Calculated properties

## Co4Zn intermetallic [#87], (1 1 0) facet, 11.8 Å film
hybrid DFT (HSE06) results
remark: doubtful: the run may have ended in a false, metastable or unconverged electronic or spin state
magnetic moment: 1.5 μB/atom

## ordered RbMo0.5W0.5Cl6 [#166]
DFT-LDA results
magnetic moment: 0.1 μB/atom

## neptunium monosulfide [#225]
DFT (PBEsol) results
magnetic moment: 1.9 μB/atom

## rubidium titanium fluoride Rb2TiF5 [#71], (0 1 0) facet, 12.6 Å film
optB88-vdW results
magnetic moment: 0.1 μB/atom

## triiron boride [#62]
PBEsol+SOC results
magnetic moment: 1.2 μB/atom

## niobium vanadium sulfide NbV3S12 [#1]
rev-vdW-DF2 results
magnetic moment: 0.0 μB/atom

## half-Heusler DyPtSb
PBEsol+SOC results
magnetic moment: 1.6 μB/atom

## Mn2AsSb [P-6m2], (11-20) surface, 7.5 Å film
HISS results
magnetic moment: 2.0 μB/atom

## fluorite neptunium dioxide (3 1 1), 8.0 Å film
DFT (PBEsol) results
magnetic moment: 1.0 μB/atom

## NbFe3 intermetallic [#221]
DFT (r2SCAN) results
magnetic moment: 1.2 μB/atom

## zirconium chromium aluminum carbide ZrCrAlC [#187], (11-20) facet, 6.1 Å film
BLYP results
magnetic moment: 0.3 μB/atom

## MnPd3Pt2 intermetallic [#5]
PBEsol+SOC results
remark: not the ground state
magnetic moment: 0.8 μB/atom

## MnCo5Zn2 intermetallic [#139], (1 0 0) facet, 10.0 Å film
DFT (r2SCAN) results
magnetic moment: 1.5 μB/atom

## MnRh3Ga2 intermetallic [#164], (11-20) facet, 8.5 Å film
DFT (r2SCAN) results
magnetic moment: 0.8 μB/atom

## V2MnBr6 [C2/m], sheet, 2 layers
DFT (r2SCAN) results
remark: not the ground state
magnetic moment: 1.2 μB/atom

## iron gallium sulfide Fe2Ga2S5 [#164], ultrathin sheet, 2 layers
v2-sregTM results
remark: not the ground state
magnetic moment: 0.9 μB/atom

## Mn4FeRu3Ni4Ga4 [P-43m]
DFT-LDA results
magnetic moment: 1.0 μB/atom

## RuCoCu intermetallic, slab cut parallel to the (10-10) plane, about 9 Å thick, with Pt for the outermost Cu
DFT (r2SCAN) results
magnetic moment: 0.8 μB/atom

## NiCu3Al intermetallic [#160], (11-20) facet, 5.2 Å film
DFT (PBEsol) results
magnetic moment: 0.1 μB/atom

## MnFe2Al3 intermetallic, slab cut parallel to the (101) plane, about 8 Å thick ({310} on the underlying cubic axes), with In for the outermost Al
hybrid DFT (HSE06) results
magnetic moment: 1.2 μB/atom

## cesium vanadium sulfide CsVS3 [#2], (1 1 0) facet, 9.9 Å film
DFT (PBEsol) results
magnetic moment: 0.1 μB/atom

## barium iron cobalt carbide Ba6FeCoC8 [#2]
hybrid DFT (HSE06) results
magnetic moment: 0.1 μB/atom

## sodium copper trifluoride (0 0 1) [#62], 5.4 Å film
SOGGA results
magnetic moment: 0.1 μB/atom

## manganese ruthenium bismuth phosphide MnRuBi3P [#6]
vdW-DF-cx results
remark: not the ground state
magnetic moment: 0.5 μB/atom

## MnNi2Ga3 intermetallic [#123], (1 0 1) facet, 10.5 Å film
DFT (PBEsol) results
magnetic moment: 0.3 μB/atom

## perovskite InCrO3 (0 0 1), 10.3 Å film
DFT (r2SCAN) results
remark: not the ground state
magnetic moment: 0.6 μB/atom

## chromium sulfide chloride [#156], ultrathin sheet, 1 layer
HISS results
magnetic moment: 1.0 μB/atom

## manganese iron aluminum boride MnFeAlB2 [#12]
optB88-vdW results
magnetic moment: 0.4 μB/atom

## barium iridium oxide Ba3IrO6 [#12]
MS0 results
magnetic moment: 0.3 μB/atom

## Sc2MnNiO6 [P21/c], (010) surface, 8.0 Å film
DFT (r2SCAN) results
remark: not the ground state
magnetic moment: 0.5 μB/atom

## calcium chromium niobium oxide Ca2CrNbO6 [#14], (0 1 0) facet, 8.2 Å film
r2SCAN+rVV10 results
remark: not the ground state
magnetic moment: 0.3 μB/atom

## elpasolite Rb2NaCrF6 (1 1 0), 8.9 Å film
hybrid DFT (HSE06) results
magnetic moment: 0.3 μB/atom